DFT-r2SCAN gives Sr2ZnTe2F2 in P-4m2 a hole effective mass m$_{h}$* in the (001) plane of 0.58 m_e. DFT-HSE06 gives Nd$_{3}$TaO$_{7}$ in Cmcm (remark: 4f levels left out) a computed smallest valence-to-conduction band separation at the same k-point of 5.36 eV, a computed fundamental gap including spin–orbit effects of 4.98 eV and a computed minimum direct band gap with spin-orbit coupling of 5.22 eV.